Calculated properties

HfN (hafnium(III) nitride) [#225], in tension along [110], other stresses relaxed | r²SCAN | distance between the Hf-N neighbours that the load stretches most (at 12.5% tensile strain): 2.365 Å | distance between the Hf-N neighbours that the load stretches most (at 15% tensile strain): 2.390 Å | distance between the Hf-N neighbours that the load stretches most (at 17.5% tensile strain): 2.418 Å